substitutional Cu at the Si site 5.1 Å below the Si/Ti-terminated Ti5Si3(0001) surface was studied in rev-vdW-DF2, where its Cu height above the topmost atoms of the clean surface equals -5.11 Å, its Cu displacement from the ideal lattice site equals 0.03 Å, its distance between Cu and the closest Ti atom equals 2.58 Å, its distance between Cu and the closest Si atom equals 2.92 Å, its net charge on copper (Bader partitioning) equals -1.35 e and its maximum host-atom displacement Δr_max equals 0.06 Å.